Calculated properties

Task: estimate the binary-encounter-Bethe (BEB) theory on G0W0 levels//ωB97X-D3(BJ) result for gaseous HfCp (name: (cyclopentadienyl)hafnium) (remark: not checked against measurements).
Answer: total electron impact ionisation cross-section at 8 eV 1.66 Å², total electron impact ionisation cross-section at 10 eV 3.36 Å², total electron impact ionisation cross-section at 12 eV 5.16 Å², total electron impact ionisation cross-section at 15 eV 7.55 Å², total electron impact ionisation cross-section at 20 eV 11.2 Å² and total electron impact ionisation cross-section at 30 eV 15.8 Å²

Task: estimate the harmonic transition-state theory on RPBE//rev-vdW-DF2 result for the reaction SiCl4* → SiCl3* + Cl* on Si-terminated CoSi2(111) precovered with 6.3 CH2CHCH2 per nm² (1.12 nm² cell) (remark: the barrier may be too high, as the path starts above the reactants' lowest state; the surface itself rearranges; the layer rearranges into a higher form than its reference, and a lower one may exist; the search may have missed a lower arrangement of the layer; the barrier may be too low, as DFT didn't follow the whole path; may be too fast, as any rise to the separated fragments isn't counted).
Answer: log10 γ (reaction probability per gas-phase collision with the surface, no blocking by the layer, 300 °C) -33.0

Q: What does r2SCAN give for a Lu–vacancy defect pair (Lu_Hf–V_O) in monoclinic HfO2 in P21/c, no. 14 (on the O site with 3 Hf neighbours at a mean 2.08 Å, net spin 0 μB at charge +1 and 1 μB at charge 0, in a metastable form at charge 0) (remark: such values missed their lab check)?
A: The reorganisation energy λ for q = +1, starting at the q = 0 equilibrium geometry is 1.23 eV, the Huang–Rhys factor in charge state +1, starting from the geometry of charge state 0 is 42, the effective phonon energy ħΩ in charge state +1, along the +1/0 configuration coordinate is 25 meV, the reorganisation energy λ for q = 0, starting at the q = +1 equilibrium geometry is 1.23 eV, the Huang–Rhys factor in charge state 0, starting from the geometry of charge state +1 is 40 and the effective phonon energy ħΩ in charge state 0, along the +1/0 configuration coordinate is 26 meV.

Q: What does HSE06-D3(BJ)//r2SCAN+rVV10 give for the reaction O-H* + InMe3 → O-InMe2* + CH4 (first ligand exchange) on Si(111), with one OH on each top Si atom (1.15 nm² cell) (remark: its k-points omit Γ, so the gap may be too wide)?
A: The vacuum-aligned lowest empty level of the slab after reaction and purge of any gaseous product is -3.10 eV.

Q: What does r2SCAN give for an O atom (bonded to 1 In and 3 Zn; 2.89 Å from the defect) at an O vacancy with one H 2.3 Å away (charge -1; as H on metal; the missing O was bonded to 1 In and 3 Zn; the metals nearest to the vacant site are In at 1.9 Å, Zn at 2.0 Å, Zn at 2.2 Å, Zn at 2.2 Å and In at 3.0 Å) in amorphous ternary oxide containing indium and zinc in a mole ratio of 1 to 1 (remark: not checked against measurements; a learned potential made the glass; it may ionize in a larger cell; metals trap two of the electrons, and in HSE06 such forms are almost never as stable as charge +1; without the cell's charged background, about 0.2 eV higher per unit of positive charge; with the core hole its sign may differ)?
A: The initial-state chemical shift of the O 1s binding energy from its mean in the defect-free film is -0.12 eV and the initial-state ΔBE(O 1s) vs. the same atom without the defect is -0.20 eV.

Task: estimate the optB88-vdW//rev-vdW-DF2 result for MoOCl3(ads) → MoOCl2(ads) + Cl(ads) on Mo(110) at a NH precoverage of 10.7 nm⁻² (1.12 nm² cell) (remark: the same calculation in rev-vdW-DF2 missed its lab check on clean surfaces' barriers; the layer rearranges into a higher form than its reference, and a lower one may exist).
Answer: transition-state level on the energy profile, with the gas-phase reactant as zero -2.48 eV and transition-state energy relative to that on the clean surface, both referenced to the gas phase 2.62 eV

Task: estimate the harmonic transition-state theory on optB88-vdW//rev-vdW-DF2 result for the elementary reaction Ni(CH3N(CH2)CH2CH2N(CH3)CH3)Cl2* → NiCl2* + CH3N(CH2)CH2CH2N(CH3)CH3* on the Al termination of Ni2Al3(10-11) (remark: the same calculation in rev-vdW-DF2 missed its lab check on barriers).
Answer: decadic logarithm of the forward rate coefficient in s⁻¹ at 200 °C 7.3, decadic logarithm of the forward rate coefficient in s⁻¹ at 300 °C 8.3, decadic logarithm of the forward rate coefficient in s⁻¹ at 400 °C 9.0 and log10 of the reverse reaction rate per site in s⁻¹ at unit coverages and 300 °C 4.5

Q: What does PBE0-D4//rev-vdW-DF2 give for the sublimation Sn3(Me)6S3(s) → Sn3(Me)6S3(g) (molecular crystal, space group P21/c, 8 formula units per primitive cell) (remark: the same calculation in rev-vdW-DF2 missed its lab check on differences between like compounds)?
A: The molar sublimation enthalpy Δ_subH_m(298 K) is 114.7 kJ mol⁻¹.